GaGePt<sub>6</sub> (space group I-42m, tetragonal), +1.6% (001) biaxial strain by HISS+SOC -> density of states within about 0.2 eV of the Fermi energy 0.384 states/eV per atom
K2ZnH4 (space group I4/mmm) by SevenNet-0 (machine-learned potential) -> enthalpy of formation -0.17 eV/atom
Pt<sub>4</sub>Ti<sub>3</sub> (space group I4/mmm, tetragonal) by vdW-DF-cx -> enthalpy of formation -0.82 eV/atom
RuPtCuAl3 (space group Pmm2) by WC -> density of states within about 0.2 eV of the Fermi energy 0.764 states/eV per atom, spin polarization P close to the Fermi level -16.33 %, maximum site-projected spin moment 0.581 μB
AuCa<sub>2</sub>ClO<sub>2</sub> (space group R-3m, rhombohedral), +1% (0001) biaxial strain by HSE -> ε<sub>⊥</sub> (normal to the (0001) plane) -0.622 %
ordered W<sub>0.5</sub>Mo<sub>0.5</sub>Ni (space group P4/mmm, tetragonal) by r²SCAN (remark: doubtful) -> avg. Fermi velocity v<sub>F</sub> 3.691 10⁵ m/s
perovskite BiO<sub>3</sub>Sr by GGA-PBEsol -> conduction-band effective mass 0.38 m_e
AsAu<sub>5</sub>S<sub>4</sub> (space group P-1, triclinic) by GGA-PBEsol -> average volume per atom 19.5 A^3/atom